Calculated properties

a-InGaZnO4 cooled at a rate of 3 × 10¹² K/s, H atom (neighbours Zn at 1.66 Å (which has 4 O); nearest O at 2.10 and 2.19 Å) at interstitial H (charge 0; as H on metal; nearest metals Zn at 1.7 Å, Ga at 2.2 Å, Ga at 2.7 Å, In at 2.9 Å and Zn at 3.2 Å) | HSE06 on r2SCAN geometries (remark: a learned potential made the glass; this form is never the stable one in HSE06) | spin-up minus spin-down s-electron count in the atomic PAW sphere 0.227 electrons